Compound & Space group & System & Method & Remark & Result \\
\hline
Nb5In & P4/mmm & neutral In vacancy, 24-atom cell & r²SCAN & - & average outward displacement of the defect's nearest neighbors -0.048 Å; largest displacement magnitude among host-lattice atoms 0.105 Å \\
MnCo2Ga4 & P4/mmm & neutral Mn vacancy, 28-atom cell, from the pure elements & r²SCAN+rVV10 & doubtful: it includes the strain energy of another functional's geometry & E$_{form}$ 0.91 eV \\
Hf$_{2}$MoPd & No. 123 & (110) face, 7.0 Å film & r²SCAN+SOC & - & density of electronic states g(E) within roughly 0.2 eV on either side of the Fermi level 0.999 states/eV per atom \\
ordered Zr$_{0.5}$Ti$_{0.5}$AsTe & No. 44 & $\mathrm{Va_{Ti}}^{×}$, 30-atom cell & r²SCAN+SOC & - & density of electronic states g(E) within roughly 0.4 eV on either side of the Fermi level 0.383 states/eV per atom \\
TaNb$_{2}$Ge$_{2}$ & No. 127 & (100) face, 3.4 Å film & WC & - & E$_{vac}$ − E$_{F}$ 4.18 eV \\
Zr2Ti2CrN5 & I4/mmm & (110) surface, 6.6 Å film & PBEsol & - & E$_{vac}$ − E$_{F}$ 2.78 eV \\
6R-tantalum diselenide & No. 160 & $\mathrm{Hf_{Ta}}$ (site 2 of 2), 25% Hf & LDA & - & density of electronic states g(E) within roughly 0.4 eV on either side of the Fermi level 0.504 states/eV per atom \\
Be2Zr & P6/mmm & - & PBEsol & - & density of electronic states g(E) within roughly 0.2 eV on either side of the Fermi level 0.652 states/eV per atom; Fermi-surface average of v$_{F}$ 3.962 10⁵ m/s \\